PBEsol gives polar o-HfO2 with 6.25% of the cations replaced by Ti ((001) film at -2% biaxial strain, one quasi-random Hf30Ti2O64 cell, single domain, axis 1 the long one and 3 along the polarization as counted from fluorite) (remark: not checked against measurements) an effective thin-film piezoelectric coefficient d33,f (substrate-clamped, along the surface normal) of -1.66 pm/V. rev-vdW-DF2 gives AlCl4 on the Al/Sc-terminated (111) surface of Al3Sc (remark: some starts fell apart, so it may be short-lived) a net charge of the adsorbed species by Bader analysis of -0.89 e, a ΔWF on adsorption, 1.16 nm² per adsorbate of 0.85 eV and a largest harmonic frequency of the adsorbed species of 549 1/cm. HISS gives hafnium-site lutetium (LuHf) in polar orthorhombic HfO2 (space group Pca21, orthorhombic) (net spin 1 μB at charge 0 and 0 μB at charge -1) (remark: the same atoms are lower as another defect) a mass-weighted displacement ΔQ between charge states 0 and -1 of 3.51 amu^½ Å and a ΔR_max between charge states 0 and -1 of 0.16 Å. DD-PBE0 predicts that interstitial oxygen in amorphous indium gallium zinc oxide (In:Ga:Zn = 1:1:2) (at a site where it rests at charge 0 as a peroxide ion, with O bonded to Ga at 2.13 Å, Zn at 2.16 Å, In at 2.22 Å, and O bonded to Ga at 1.91 Å, Zn at 2.10 Å, Zn at 2.11 Å, Fermi level at the conduction band minimum, against ½O2) (remark: a learned potential made the glass; not checked against measurements, and a related check on crystals missed; one site in one model; includes a lasting rearrangement of the glass) has an E_form, charge state -2 of -1.45 eV. HSE06 gives a regular Si-Si bond with added 2 H near the interface of Si4O5N2 on Si(001) (1.0 Å into the Si from interface 1) (remark: one site in one model; not checked against measurements) a binding energy of 2 H relative to free atoms (positive = bound), in charge state +2 before and after of 5.90 eV, a binding energy of 2 H relative to free atoms (positive = bound), in charge state 0 before and after of 4.56 eV, a binding energy (positive if bound) relative to 2 free H atoms (Fermi level at the VBM of Si) of 4.57 eV, a binding energy (positive if bound) relative to 2 free H atoms (Fermi level at mid-gap of Si) of 4.56 eV and a binding energy (positive if bound) relative to 2 free H atoms (Fermi level at the CBM of Si) of 4.56 eV. rev-vdW-DF2 gives atomic Ru adsorbed on Ru(10-11) a shortest bond between an Ru atom of the adsorbate and an Ru atom of the surface of 2.46 Å. rev-vdW-DF2//r²SCAN+rVV10 predicts that the reaction Sc(acac)2* + F* + Hacac(g) → Sc(acac)3* + HF(g) at a top Sc atom (originally bonded to 6 F) on sixfold-coordinated site on ScF3(100) (1.62 nm² cell) (remark: not checked against measurements; a state may be metastable; crowded by its periodic images) has a ΔE_uptake of the ligand of 1.32 eV. r²SCAN ΔSCF on r²SCAN+rVV10 geometries gives a Si atom (bonded to H and 3 C) of intact adsorbed SiHMe3 on bare Cu(111) (coverage 1.14 per nm²) (remark: not checked against measurements) a core-level Si 2p3/2 binding-energy shift (relative to Si bonded to H and 3 C in gaseous SiHMe3, after adding the adsorbate-free surface's work function) of -0.85 eV, an initial-state part of the Si 2p3/2 shift (relative to Si bonded to H and 3 C in gaseous SiHMe3, after adding the adsorbate-free surface's work function) of 1.51 eV and a final-state (screening) part of the Si 2p3/2 shift (relative to Si bonded to H and 3 C in gaseous SiHMe3, after adding the adsorbate-free surface's work function) of -2.36 eV.